Calculated properties

## Mo4C3 (space group R-3m)
SOGGA results
N(E) within ~0.4 eV of EF: 0.564 states/eV per atom

## SrPt2SnSi (space group P4/nmm)
WC results
remark: doubtful: the cells may differ in a second way, such as a distortion that only some of them made, so their differences needn't come from the stated change
N(E) within ~0.4 eV of EF: 0.441 states/eV per atom

## Ag2Pt (space group P-3m1)
SCAN+rVV10 results
N(E) within ~0.4 eV of EF: 0.346 states/eV per atom

## Ru2Al3 (space group I4/mmm)
HSE03 results
N(E) within ~0.4 eV of EF: 0.203 states/eV per atom

## Zr2TaVN2 (space group P4mm)
DFT (LDA) results
N(E) within ~0.4 eV of EF: 0.478 states/eV per atom

## BaMg2CuIn (space group I4mm)
DFT-r2SCAN results
N(E) within ~0.4 eV of EF: 0.710 states/eV per atom

## Ta4VW (space group Pmmm), 1 + 1 superlattice
MS-B86bl results
N(E) within ~0.4 eV of EF: 1.232 states/eV per atom

## TaSeS (space group R3m), 1 + 1 superlattice
MS-B86bl results
N(E) within ~0.4 eV of EF: 0.475 states/eV per atom